Calculated properties

When an O atom (bonded to 1 Ga and 3 Zn; to 1 Ga and 2 Zn without the defect; 3.47 Å from the defect) at interstitial H (charge -1; as a hydroxyl; nearest metals Ga at 2.4 Å, Ga at 2.5 Å, Zn at 2.8 Å, Ga at 2.8 Å and Zn at 3.3 Å) in a-GaZnO (Ga:Zn = 1:2) is calculated with r²SCAN (remark: not checked against measurements; a learned potential made the glass; it may ionize in a larger cell; metals trap two of the electrons, and in HSE06 such forms are almost never as stable as charge +1; includes a lasting rearrangement of the glass; without the cell's charged background, about 0.2 eV higher per unit of positive charge; with the core hole its sign may differ), the initial-state chemical shift of the O 1s binding energy from its mean in the defect-free film is 0.56 eV and the initial-state contribution to the O 1s binding energy shift, referenced to the same atom with no defect present is 0.76 eV. When an O atom (neighbours Zn at 1.92 Å (which has 4 O), Zn at 2.02 Å (4 O), Zn at 2.05 Å (3 O), In at 2.23 Å (5 O); 2.67 Å from the defect) at interstitial H (charge -1; as H on metal; nearest metals Zn at 1.7 Å, In at 2.1 Å, In at 3.0 Å, Zn at 3.3 Å and In at 3.9 Å) in amorphous In-Zn oxide (In:Zn = 2:1) is calculated with r²SCAN (remark: not checked against measurements; a learned potential made the glass; usually not the lowest form at this charge; without the cell's charged background, about 0.2 eV higher per unit of positive charge; with the core hole its sign may differ), the initial-state chemical shift of the O 1s binding energy from its mean in the defect-free film is -0.42 eV and the initial-state contribution to the O 1s binding energy shift, referenced to the same atom with no defect present is -0.44 eV. When an O atom (bonded to 2 In and 2 Zn; 2.75 Å from the defect) at an O vacancy holding one H (charge +1; as H on metal; the missing O was bonded to 2 In and 2 Zn; nearest metals In at 1.9 Å, Zn at 2.0 Å, Zn at 2.4 Å, In at 2.6 Å and Ga at 3.5 Å) in amorphous oxide with a metal composition of In:Ga:Zn = 5:1:3 is calculated with r²SCAN (remark: not checked against measurements; a learned potential made the glass; without the cell's charged background, about 0.2 eV higher per unit of positive charge; with the core hole its sign may differ), the initial-state chemical shift of the O 1s binding energy from its mean in the defect-free film is 0.10 eV and the initial-state contribution to the O 1s binding energy shift, referenced to the same atom with no defect present is -0.33 eV. We ran r²SCAN on an O atom (neighbours Ga at 1.83 Å (which has 4 O), In at 2.08 Å (5 O), In at 2.23 Å (6 O); 2.41 Å from the defect) at an O vacancy holding one H (charge -1; as H on metal; the missing O was bonded to 2 In and 2 Ga; nearest metals Ga at 1.7 Å, Ga at 1.9 Å, In at 2.9 Å, In at 3.4 Å and In at 3.4 Å) in amorphous oxide with a metal composition of In:Ga:Zn = 3:2:1 (remark: not checked against measurements; a learned potential made the glass; it may ionize in a larger cell; metals trap two of the electrons, and in HSE06 such forms are almost never as stable as charge +1; includes a lasting rearrangement of the glass; without the cell's charged background, about 0.2 eV higher per unit of positive charge; with the core hole its sign may differ) and found that its initial-state chemical shift of the O 1s binding energy from its mean in the defect-free film is 0.40 eV and its initial-state contribution to the O 1s binding energy shift, referenced to the same atom with no defect present is 0.94 eV. We ran r²SCAN on an O atom (bonded to 2 In, 1 Ga and 1 Zn; 2.82 Å from the defect) at interstitial H (charge +1; as a hydroxyl; nearest metals Zn at 2.3 Å, In at 2.6 Å, Ga at 2.8 Å, Zn at 2.9 Å and Ga at 2.9 Å) in amorphous oxide with a metal composition of In:Ga:Zn = 1:3:2 (remark: not checked against measurements; a learned potential made the glass; includes a lasting rearrangement of the glass; without the cell's charged background, about 0.2 eV higher per unit of positive charge; with the core hole its sign may differ) and found that its initial-state chemical shift of the O 1s binding energy from its mean in the defect-free film is -0.21 eV and its initial-state contribution to the O 1s binding energy shift, referenced to the same atom with no defect present is 0.00 eV. When an O atom (bonded to 1 In, 1 Ga and 1 Zn; 3.03 Å from the defect) at interstitial H (charge -1; as a hydroxyl; nearest metals Ga at 2.4 Å, Ga at 2.4 Å, Zn at 2.6 Å, Ga at 3.2 Å and Ga at 3.3 Å) in amorphous InGaZnO4 (cooled at 3 K/ps) is calculated with r²SCAN (remark: not checked against measurements; a learned potential made the glass; it may ionize in a larger cell; metals trap two of the electrons, and in HSE06 such forms are almost never as stable as charge +1; without the cell's charged background, about 0.2 eV higher per unit of positive charge; with the core hole its sign may differ), the initial-state chemical shift of the O 1s binding energy from its mean in the defect-free film is -0.01 eV and the initial-state contribution to the O 1s binding energy shift, referenced to the same atom with no defect present is 0.08 eV. When an O atom (bonded to 2 In and 2 Zn; 3.47 Å from the defect) at an O vacancy holding one H (charge -1; as H on metal; the missing O was bonded to 3 In and 1 Zn; nearest metals In at 1.6 Å, In at 2.0 Å, Zn at 2.3 Å, In at 2.7 Å and In at 3.6 Å) in a-InZnO (In:Zn = 1:3) is calculated with r²SCAN (remark: not checked against measurements; a learned potential made the glass; it may ionize in a larger cell; metals trap two of the electrons, and in HSE06 such forms are almost never as stable as charge +1; without the cell's charged background, about 0.2 eV higher per unit of positive charge; with the core hole its sign may differ), the initial-state chemical shift of the O 1s binding energy from its mean in the defect-free film is -0.43 eV and the initial-state contribution to the O 1s binding energy shift, referenced to the same atom with no defect present is -0.27 eV. When an O atom (neighbours Zn at 1.87 Å (which has 3 O), Zn at 1.89 Å (4 O), Zn at 1.89 Å (4 O), Zn at 2.20 Å (5 O); 3.66 Å from the defect) at an O vacancy (charge +2; the missing O was bonded to 4 Zn; nearest metals Zn at 2.3 Å, Zn at 2.4 Å, Zn at 2.6 Å, Zn at 3.3 Å and Zn at 3.4 Å) in a-GaZnO (Ga:Zn = 1:5) is calculated with r²SCAN (remark: not checked against measurements; a learned potential made the glass; without the cell's charged background, about 0.2 eV higher per unit of positive charge; with the core hole its sign may differ), the initial-state chemical shift of the O 1s binding energy from its mean in the defect-free film is 0.53 eV and the initial-state contribution to the O 1s binding energy shift, referenced to the same atom with no defect present is 0.58 eV.